Experimentally, B2Be (phase not stated) has a formation enthalpy of -15.5 kcal/mol (298 K). According to r2SCAN, B2Be in R-3m has a formation energy per atom of 0.07 eV/atom.
At the r2SCAN level, Ba3OSi in P6_3/m shows a mass per unit volume of 4.90 g/cm3, a formation energy ΔEcp relative to the most competing phases of 36 meV/atom and an E_coh per atom of 4.09 eV/atom.